When an O atom (bonded to 4 In; 2.82 Å from the defect) at an O vacancy holding one H (charge +1; as H on metal; the missing O was bonded to 3 In; nearest metals In at 2.2 Å, In at 2.2 Å, In at 3.0 Å, Zn at 3.2 Å and In at 3.7 Å) in InGaZnO$_{4}$ (amorphous, low density, 4.75 g/cm³) is calculated with HSE06 on r2SCAN geometries (remark: such values missed their lab check; a learned potential made the glass), the C_Q(¹⁷O) is 2.02 MHz.